First-principles data

According to DFT-r2SCAN, In3GaSe4 (Cmmm) (+1.5% uniaxial strain along [001]) has a cell volume per atom of 24.5 Å^3/atom.